Simulation summary

With ωB97M-V//ωB97X-D3(BJ), we obtain for gaseous NiCl2(OMe2) (name: dichloro(dimethyl ether)nickel) a Ni 3d AO contribution to the excess-electron MO (fragmented anion) of 88 %, a Cl 3p AO contribution to the excess-electron MO (fragmented anion) of 11 % and an RMS orbital radius r_rms of the additional electron in the fragmented negative ion of 1.1 Å.